Simulation summary

* low-density amorphous InGaZnO4 (5.53 g/cm³), O atom (bonded to 2 In and 2 Zn at 2.05 to 2.14 Å), defect-free, quenched sample 6: r2SCAN with semicore states (remark: such values missed their lab check; a learned potential made the glass) electric quadrupole coupling constant C_Q of the O-17 nucleus -3.15 MHz
* α-quartz SiO2, defect pair of a hydrogen interstitial and a hydrogen interstitial, charge -1, spin 1/2, about C2 symmetry, nucleus: H with 1 H at 1.39 Å and 1 Si at 1.63 Å, part of the defect and with the most spin, mean of 2 alike: r2SCAN on HSE06 geometries (remark: this charge is never the stable one) isotropic ¹H HFCC a_iso 691 MHz, ¹H anisotropic hyperfine constant b (A∥ = a + 2b) 6.88 MHz, net spin within the atom's Voronoi cell 0.399 electrons